DFT results

At the r2SCAN+rVV10 level, Sc4IrCu3 in P4/mmm shows an enthalpy of formation of -0.5 eV/atom.

According to HSE06 hybrid DFT, Ca1 O6 Pb2 Zr1 in F-43m, cubic (at the lattice parameters of CaTiPb2O6) has a computed E_gap of 4.5 eV.

According to vdW-DF-C09, Ir1 La4 O7 in C2/m, monoclinic has a density of states within about 0.4 eV of the Fermi energy of 0.257 states/eV per atom.

At the r2SCAN meta-GGA level, rock salt yttrium monoarsenide in Fm-3m, cubic (at the lattice parameters of NpAs) shows a density of states within about 0.2 eV of the Fermi energy of 0.072 states/eV per atom.